{"formula": "S at the coincidence interface of Mo(001) with TiN(001)", "case": "one solute atom per 0.79 nm², matched at 8:9 surface cells, rotated by 45°, TiN strained by -0.7% and -0.7%", "xc": "r²SCAN", "remark": "not checked against measurements; an idealized interface, with no sites tried inside the TiN", "energy change on moving the solute from a substitutional site in bulk Mo to the most stable segregation site [eV]": -2.79}
{"formula": "gas-phase reaction La(OMe)3 → LaH(OMe)2 + HCHO", "xc": "ωB97M-V//PBE0-D3(BJ)", "remark": "not checked against measurements", "enthalpy change of the reaction at 298 K [kJ mol⁻¹]": 266.0, "Gibbs free energy of reaction at 298 K and 1 bar [kJ mol⁻¹]": 221, "Gibbs free energy of reaction at 500 K and 1 bar [kJ mol⁻¹]": 187, "Gibbs free energy of reaction at 700 K and 1 bar [kJ mol⁻¹]": 153}
{"formula": "Me-amd overlayer on the Ru(0001) surface", "case": "1.02 nm² cell, Me-amd: N,N'-dimethylacetamidinate", "xc": "rev-vdW-DF2", "work function at a coverage of 3.9 per nm² [eV]": 2.16, "average net Bader charge on each adsorbate at 3.9 nm^-2 [e]": -0.52}
{"formula": "reaction CHCHC* + O* → CCHC* + OH* on the Rh(211) surface", "xc": "harmonic transition-state theory on optB88-vdW//rev-vdW-DF2", "remark": "the same calculation in rev-vdW-DF2 missed its lab check on barriers; a much lower path may exist", "log10 of the forward reaction rate per site in s⁻¹ at unit coverages and 200 °C": -3.2, "log10 of the forward reaction rate per site in s⁻¹ at unit coverages and 300 °C": -0.3, "log10 of the forward reaction rate per site in s⁻¹ at unit coverages and 400 °C": 1.7, "log10 of the reverse rate coefficient in s⁻¹ per surface site at 300 °C, for unit coverages of the reacting species": 1.9}
{"formula": "bare (001) face of TiSi2 in the C54 structure (Strukturbericht notation)", "case": "HfCl4 adsorbed on a full inhibitor layer of (dimethylamino)trimethylsilane (bound by SiMe3(NMe2) → SiC3H9* + C2H6N*; 1.3 per nm²), less one molecule per cell,, 1.57 nm² slab cell, gas phase at 10 Pa", "xc": "transition-state theory on r²SCAN+rVV10", "remark": "not checked against measurements; the slab has a lower form; with estimated vibrations", "log10 of the equilibrium fractional coverage by the intact molecule at 250 °C, ignoring reactions": 0.0}
{"formula": "bare Mo(110)", "case": "reaction Mo(MeCp)(CO)2(NO) → O* + C8H7MoNO2* (Mo(MeCp)(CO)2(NO) = dicarbonyl(methylcyclopentadienyl)(nitrosyl)molybdenum) at a full inhibitor layer of (dimethylamino)trimethylsilane (bound by SiMe3(NMe2) → SiC5H14N* + ½ H2; 2.0 per nm²), 1.54 nm² cell", "xc": "rev-vdW-DF2//r²SCAN+rVV10", "remark": "not checked against measurements; the inhibitors move aside, over an unknown barrier; the top may be a constrained point on the way into the layer", "transition-state level, with the zero of energy at the separated reactants [eV]": -0.08, "TS energy on the inhibited surface relative to that on the uninhibited surface, each at its best site [eV]": 6.07}
{"formula": "gas-phase reaction Zr(vinyl)(OMe)3 → Zr(OMe)3 + vinyl", "xc": "a collision-limit estimate on r²SCAN-D4//PBE0-D3(BJ)", "remark": "not checked against measurements", "maximum possible log10 k∞ at 200 °C, k∞ in s⁻¹": -14.6, "maximum possible log10 k∞ at 300 °C, k∞ in s⁻¹": -8.6, "maximum possible log10 k∞ at 400 °C, k∞ in s⁻¹": -4.5}
{"formula": "gas-phase dissociative electron attachment e⁻ + Se(NHMe)2 → Se(NHMe) + NHMe⁻", "xc": "r²SCAN-D4//ωB97X-D3(BJ)", "remark": "not checked against measurements", "thermochemical threshold at 0 K [eV]": 1.63}